## monoclinic ZrO2 (P21/c), interstitial H next to interstitial H, charge +1, spin 1/2, about C1 symmetry, nucleus: Zr with 7 O at 2.13 to 2.25 Å and 1 H at 2.39 Å, with the most spin
HSE06 results
remark: hardly checked against measurements for such a metal; this charge is never the stable one; much of the isotropic part may be the PAW potential's error; the isotropic part is numerically unsure by about 3 MHz; the orbital term is left out, and may be large; the isotropic part lacks core polarization
isotropic ⁹¹Zr HFCC: 63.0 MHz

## K at the Σ7 (321)[-111] symmetric tilt grain boundary in fcc Au, one solute atom per 0.95 nm²
r2SCAN results
remark: only its sign was checked against measurements
Rice-Wang change in work of separation per solute atom, solute at its most stable site on either fracture surface (negative if embrittling): -1.89 eV
segregation-induced change in ideal work of fracture per unit area, solute at its most stable site on either fracture surface: -0.32 J/m2

## gaseous Ga(O2CH)2, name: bis(formato)gallium
binary-encounter-Bethe (BEB) theory on Hartree-Fock orbitals with an ωB97M-V threshold results
remark: not checked against measurements
⟨σ_ion v⟩ for Maxwellian electrons at kT_e = 2 eV: 1.8e-16 m³/s
⟨σ_ion v⟩ for Maxwellian electrons at kT_e = 3 eV: 1.4e-15 m³/s
⟨σ_ion v⟩ for Maxwellian electrons at kT_e = 5 eV: 9.8e-15 m³/s
⟨σ_ion v⟩ for Maxwellian electrons at kT_e = 10 eV: 5.8e-14 m³/s

## the reaction SiBr2I* → SiBrI* + Br* on Si-terminated HfSi(210) (axes b < c < a)
harmonic transition-state theory on r2SCAN+rVV10//rev-vdW-DF2 results
remark: the same calculation in rev-vdW-DF2 missed its lab check on barriers
log₁₀ of the forward rate constant kf (s⁻¹) at 200 °C: 11.5
log₁₀ of the forward rate constant kf (s⁻¹) at 300 °C: 11.7
log₁₀ of the forward rate constant kf (s⁻¹) at 400 °C: 11.8
log10 of the reverse reaction rate per site in s⁻¹ at unit coverages and 300 °C: 7.7